clean Si(001)-(2×1) surface, reaction SiHCl3(g) → SiCl3* + H* (dissociative adsorption) at neighbouring atoms of two dimers in one row (bare Si and bare Si), A = 2.36 nm² per surface cell by rev-vdW-DF2//r2SCAN+rVV10 (remark: not checked against measurements) -> adsorption energy before reaction (negative if bound) -0.39 eV
ferroelectric Pca2_1 Hf0.5Zr0.5O2(111) film sandwiched between Ru(0001) electrodes under short-circuit conditions, 6 cation layers, ordered alloy, hcp Ru strained to match the film, abrupt interfaces, single domain, polarization referenced to cubic fluorite by PBEsol with a finer k-mesh on r2SCAN+rVV10 geometries (remark: the same calculation in HSE06 missed its lab check) -> electron barrier (interface that the polarization points away from) 1.55 eV, electron barrier (interface that the polarization points toward) 1.73 eV, hole barrier (interface that the polarization points away from) 2.46 eV, hole barrier (interface that the polarization points toward) 2.28 eV
F-terminated m-ZrO2(-111) (18.0 F nm⁻²), surface Zr atom (bonded to 3 O and 4 F; 2.3 Å below the surface's top heavy atom; one of 3 alike) by r2SCAN on r2SCAN+rVV10 geometries (remark: the surface is metastable, as it has a lower form) -> Bader charge of Zr (ground state) 2.72 e, Bader charge of Zr (with the core hole, counting its charge) 2.81 e
reaction dmbd* + O* → CH3C(CH)C(CH2)CH3* + OH* on Ru(10-15), dmbd: 2,3-dimethylbutadiene by harmonic transition-state theory on r2SCAN+rVV10//rev-vdW-DF2 (remark: the same calculation in rev-vdW-DF2 missed its lab check on barriers) -> log10 of the forward rate constant in s⁻¹ (200 °C, per site at unit coverages) -5.2, log10 of the forward rate constant in s⁻¹ (300 °C, per site at unit coverages) -2.1, log10 of the forward rate constant in s⁻¹ (400 °C, per site at unit coverages) 0.1, log10 of the backward rate constant in s⁻¹ (300 °C, per site at unit coverages) 1.3
wurtzite Al0.67Sc0.33N with Y on 16.7% of the cation sites, (0001) film at -2% biaxial strain, one quasi-random Al24Sc16Y8N48 cell by DFT-LDA (remark: not checked against measurements) -> lattice constant a 3.324 Å, lattice constant c 5.054 Å
monoclinic hafnium(IV) oxide, defect pair of C at the O position and Sc at the Hf position, charge +2, at a 3-fold site of O, C1 symmetry, local vibrational mode: the 2nd highest of 2, mainly a stretch of O-C by DFT (r2SCAN) (remark: may lie within the host's longitudinal optical band) -> share of the mode's kinetic energy (on the defect's C) 0.59, share of the mode's kinetic energy (on an O 1.44 Å from the defect's C) 0.28, share of the mode's kinetic energy (on an O 1.37 Å from the defect's C) 0.04
cobalt disilicide (Fm-3m), stoichiometric compound by r2SCAN + transition-state theory with r2SCAN vibrations (remark: this method missed its lab check on diffusion in compounds; the vibrations may not be converged with the k-points; a lower path may exist) -> log10 of the net-transport (not tracer) diffusivity of whole formula units in cm²/s at 100 °C -54.2, log10 of the net-transport (not tracer) diffusivity of whole formula units in cm²/s at 300 °C -36.3, log10 of the net-transport (not tracer) diffusivity of whole formula units in cm²/s at 400 °C -31.3, prefactor of the net-transport (not tracer) diffusivity of whole formula units 0.002 cm²/s
gas-phase protolysis Rh(acac)3 + HCl → Rh(acac)2Cl + Hacac, Hacac: acetylacetone (enol), acac: acetylacetonate by r2SCAN-D4//ωB97X-D3(BJ) (remark: the same calculation in ωB97M-V missed its lab check on activation energies; the saddle lies below the separated products) -> activation enthalpy at 298 K (from separated reactants, singlet path) 87.0 kJ/mol
interstitial O in a stack of amorphous HfO2 and amorphous SiO2 between TiN(001) electrodes with 1.7 more O per nm², 2.0 Å from the electrode's outer plane at interface 2 (with the amorphous SiO2), 8.6×10¹³ per cm² by hybrid DFT (HSE06) (remark: one site in one model; not checked against measurements) -> formation energy at the electrode's Fermi level (against O2 molecules) -2.40 eV
gas-phase formation of NbHCl4 and BH2Cl from NbCl5 and BH3 via ligand exchange by ωB97M-V//ωB97X-D3(BJ) (remark: not checked against measurements) -> reaction enthalpy at 298 K -5.2 kJ/mol, Gibbs energy of reaction at 100 °C and 1 bar -16.0 kJ/mol, Gibbs energy of reaction at 200 °C and 1 bar -18.9 kJ/mol, Gibbs energy of reaction at 300 °C and 1 bar -21.9 kJ/mol, Gibbs energy of reaction at 400 °C and 1 bar -24.8 kJ/mol
phosphorus–germanium neutral-atom pair in isolation, head-on approach along the lowest potential curve found, at the stated c.m. energy by scalar-relativistic PBE0 (remark: not checked against measurements) -> distance of closest approach (at 1000 eV) 0.4913 Å, distance of closest approach (at 3000 eV) 0.3252 Å
As1 La1 N1 Ni2 (Cmcm), crystal structure from r2SCAN, cell edges a, c, b in order of increasing length by HSE06 + Boltzmann transport with a constant mean free path (remark: the same calculation in r2SCAN missed its lab check; a component's sign depends on the scattering that is assumed) -> ordinary weak-field Hall coefficient at 295 K (negative if electron-like) (field along a) 4.08 ×10⁻¹⁰ m³/C, ordinary weak-field Hall coefficient at 295 K (negative if electron-like) (field along b) 2.75 ×10⁻¹⁰ m³/C, ordinary weak-field Hall coefficient at 295 K (negative if electron-like) (field along c) 2.42 ×10⁻¹⁰ m³/C, ordinary weak-field Hall coefficient at 295 K (negative if electron-like) (averaged over directions) 3.08 ×10⁻¹⁰ m³/C
interstitial Mo in a-C:H (36 at.% H), in charge state 0, mean value across supercells by r2SCAN+rVV10 on r2SCAN geometries (remark: not checked against measurements; the glass is a bond-switching model; an electronic state is unsure; a lower path may be missing) -> barrier to migrate 10 Å from its lowest site 4.36 eV
alpha-quartz silicon(IV) oxide, Hg at the Si position, lowest-energy configuration for each charge state by DFT (r2SCAN) (remark: a doubtful state; depends on the cell's size; not checked against measurements) -> pressure coefficient of the transition level's height above the valence band (0/-1) -107 meV/GPa, pressure coefficient of the transition level's depth below the conduction band (0/-1) 200 meV/GPa
gaseous ZnEt(OSiH3), name: ethyl(siloxo)zinc by CCSD(T)//ωB97X-D3(BJ) (remark: not checked against measurements) -> vertical ionization energy 10.26 eV, adiabatic ionization energy 9.54 eV, adiabatic electron affinity 0.10 eV, anion vertical detachment energy 1.15 eV
bare W(110), reaction HfCp(OMe)3 → Hf(C5H5)(OMe)2* + OMe* (HfCp(OMe)3 = (cyclopentadienyl)trimethoxohafnium) at a full inhibitor layer of bis(dimethylamino)dimethylsilane (bound by SiMe2(NMe2)2 → SiC4H12N* + C2H6N*; 1.3 per nm²), 1.48 nm² cell by rev-vdW-DF2//r2SCAN+rVV10 (remark: not checked against measurements; a spectator ligand has slipped on or left its metal; an unconfirmed saddle; the inhibitors move aside, over an unknown barrier) -> transition-state energy (relative to the separated reactants) 1.72 eV, activation barrier (from the adsorbed state) 2.25 eV, shift of the transition-state energy by the inhibitor (inhibited less uninhibited surface, each at its best site) 4.49 eV
Mg/Si co-substituted wurtzite AlN with cation-site fractions of 16.7% Mg and 16.7% Si, (0001) growth plane, +3% biaxial strain, one quasi-random Al32Mg8Si8N48 simulation cell, free of domain walls by r2SCAN+rVV10 -> clamped-ion piezoelectric constant e33 -0.27 C/m², internal-strain part of the piezoelectric constant e33 2.36 C/m², clamped-ion elastic constant C33 412 GPa
electron-attachment-induced cleavage of vapor-phase AlHI into neutral AlH and the atomic iodine anion by r2SCAN-D4//ωB97X-D3(BJ) (remark: not checked against measurements) -> thermochemical threshold energy at 0 K -0.45 eV
amorphous InGaZnO4, Zn atom (bonded to 4 O; to 5 O without the defect; 2.41 Å from the defect) at interstitial H (charge -1; as a hydroxyl; nearest metals Zn at 2.4 Å, Ga at 2.5 Å, Ga at 2.5 Å, In at 2.7 Å and Zn at 3.2 Å) by HSE06 on r2SCAN geometries (remark: such values missed their lab check; a learned potential made the glass; metals trap two of the electrons, and in HSE06 such forms are almost never as stable as charge +1; includes a lasting rearrangement of the glass) -> quadrupole coupling C_Q of ⁶⁷Zn 26.0 MHz
sulfur–lanthanum neutral-atom pair in isolation, spin-polarized (unrestricted), lowest state found by scalar-relativistic Hartree-Fock (remark: unlike r2SCAN's) -> net number of unpaired spins (1 Å apart) 3, net number of unpaired spins (1.4 Å apart) 3
surface reaction Ta(NH3)F2* → TaF2* + NH3* on the N termination of ε-phase TaN(10-11) by harmonic transition-state theory on rev-vdW-DF2 (remark: this method missed its lab check on barriers; the barrier may be too low, as DFT didn't follow the whole path) -> log10 of the forward rate constant in s⁻¹ (200 °C) 8.4, log10 of the forward rate constant in s⁻¹ (300 °C) 9.1, log10 of the forward rate constant in s⁻¹ (400 °C) 9.6, log10 of the backward rate constant in s⁻¹ (300 °C, per site at unit coverages) 4.8
Mo (Im-3m), free-standing 0.62 nm diameter [100] nanowire, 6 atoms per repeat, 300 K, current along the wire by PBEsol + non-self-consistent spin-orbit coupling on rescaled r2SCAN geometries (remark: not checked against measurements; very sensitive to the Fermi level) -> ballistic conductance (Fermi level shifted by -0.2 eV) 6.31 G₀, ballistic conductance (Fermi level shifted by -0.1 eV) 5.81 G₀, ballistic conductance (Fermi level shifted by +0.1 eV) 3.01 G₀, ballistic conductance (Fermi level shifted by +0.2 eV) 3.73 G₀
near-interfacial O_i defect in an a-HfO2/a-InGaZn4O7 stack, a-HfO2 side, 1.9 Å from interface 1, nearest neighbors 2 Hf and 1 O (q = +2), 4 Hf (q = -2) by hybrid DFT (HSE06) (remark: one site in one model; this method missed its lab check) -> vertical level above valence band of amorphous InGaZn4O7 (charge +1 to 0) 2.87 eV, relaxation energy after the vertical transition (charge +1 to 0) 1.72 eV, mass-weighted displacement ΔQ between the charge states (+1/0) 5.9 amu^½ Å
sliding parallel H-MoTe2 bilayer (initial stacking AbA BcB, final stacking AbA CaC), stacking listed bottom to top, anions in uppercase by rev-vdW-DF2 (remark: the same calculation in r2SCAN+rVV10 missed its lab check; sensitive to the choice of valence shells) -> width of a shear domain wall (Frenkel-Kontorova model) 3.26 nm
amorphous In-Ga-Zn oxide (In:Ga:Zn = 2:1:1), O atom (bonded to 1 In and 2 Ga; 2.89 Å from the defect) at an O vacancy holding two H (charge +2; as one H on metal and a hydroxyl; the missing O was bonded to 3 In and 1 Zn; nearest metals Zn at 1.8 Å, In at 2.1 Å, In at 2.4 Å, In at 2.4 Å and Ga at 3.8 Å) by DFT (r2SCAN) (remark: not checked against measurements; a learned potential made the glass; without the cell's charged background, about 0.2 eV higher per unit of positive charge; with the core hole its sign may differ) -> initial-state O 1s binding-energy shift (relative to its element's mean in the defect-free film) 0.30 eV, initial-state O 1s binding-energy shift (relative to the same atom without the defect) 0.41 eV
chlorine–bismuth neutral-atom pair in isolation, lowest-energy electronic solution found, classical scattering integral over the repulsive part of the pair potential, energy as ECM by scalar-relativistic CCSD(T) (remark: not checked against measurements) -> momentum-transfer cross section (at 100 eV) 4.85 Å², momentum-transfer cross section (at 300 eV) 2.93 Å², momentum-transfer cross section (at 1000 eV) 1.55 Å², momentum-transfer cross section (at 3000 eV) 0.788 Å²
Y3Al5O12 garnet, Ti at the Al position, Wyckoff 16a site, 6-fold coordinated by O, mean neighbour distance 1.92 Å by hybrid DFT (HSE06) (remark: less sure for a partly filled d or f shell; the host's gap may be too narrow; this method missed its lab check) -> transition level above valence band (+1/0) 4.17 eV, transition level below conduction band (+1/0) 2.12 eV
Cl substituting for Ni at the Σ3 (112)[1-10] symmetric tilt grain boundary in CsCl-type NiAl, one solute atom per 0.80 nm² by DFT (PBEsol) (remark: not checked against measurements) -> Rice-Wang change in the work of separation per solute atom (negative if embrittling) (solute at its most stable site on either fracture surface) -4.78 eV
single ruthenium atom adsorbed on the aluminum-terminated (001) face of Ru2Al3 in the Os2Al3 structure, bulk-terminated, minimum-surface-energy termination by DFT (r2SCAN) (remark: not checked against measurements; uses lower magnetic states in which it wasn't relaxed) -> effective formation energy (against the bulk, stoichiometric crystal at 300 °C) 2.32 eV
aluminium (Fm-3m), complex of off-centre F_Al with one O interstitial, 108-site supercell, F–O distance 2.33 Å, 2 shared host neighbors, F coordinated by 3 Al and O by 4 Al by RPBE on rescaled r2SCAN geometries (remark: not checked against measurements; takes r2SCAN's k-mesh correction, which is too large for this functional; may include binding to the vacancy beside F; the interaction reaches far, so further shells and periodic images may matter) -> binding energy (positive if they attract) 0.288 eV
reaction 1/2 [RhCl(PF3)2]2(g) + 1/4 [AlH(CH3)2]2(g) → Rh(s) + 1/2 Al(CH3)Cl2(g) + 2 PF3(g) + 1/2 CH4(g) by CCSD(T) with measured sublimation enthalpies -> reaction enthalpy at 298 K -0.34 eV
amorphous In-Ga-Zn oxide (In:Ga:Zn = 5:1:6), O atom (bonded to 4 In; 3.67 Å from the defect) at interstitial H (charge -1; as a hydroxyl; nearest metals Zn at 2.4 Å, Zn at 2.5 Å, In at 2.5 Å, Zn at 2.5 Å and In at 2.9 Å) by DFT (r2SCAN) (remark: not checked against measurements; a learned potential made the glass; metals trap two of the electrons, and in HSE06 such forms are almost never as stable as charge +1; includes a lasting rearrangement of the glass; without the cell's charged background, about 0.2 eV higher per unit of positive charge; with the core hole its sign may differ) -> initial-state O 1s binding-energy shift (relative to its element's mean in the defect-free film) -0.03 eV, initial-state O 1s binding-energy shift (relative to the same atom without the defect) -0.32 eV